We ran r²SCAN on FeCuAl<sub>2</sub> [P4/mmm] and found that its mean atomic volume is 12.4 Å3/atom.
We ran r²SCAN on SrCaZnP<sub>2</sub> [Cmc2<sub>1</sub>] and found that its Bader partial charge averaged over Sr sites is 1.42 e, its Bader partial charge averaged over Ca sites is 1.46 e, its Bader partial charge averaged over Zn sites is 0.39 e and its Bader partial charge averaged over P sites is -1.64 e.